## near-interfacial V_O defect containing 2 added H atoms, a-HfO₂ on a-InGaZn₄O₇, z = 2.7 Å into amorphous InGaZn₄O₇, with z = 0 at interface 1
r²SCAN results
remark: one site in one model; includes a wider rearrangement of the stack; an unsure charge correction; a lower structure may be missing; the passivant doesn't stay bonded at the defect; not checked against measurements
binding energy (positive if bound) relative to 2 separate atoms of interstitial H 5.8 Å into the amorphous InGaZn4O7 (Fermi level at the VBM of amorphous InGaZn4O7): 0.96 eV
binding energy (positive if bound) relative to 2 separate atoms of interstitial H 5.8 Å into the amorphous InGaZn4O7 (Fermi level at the CBM of amorphous InGaZn4O7): 0.96 eV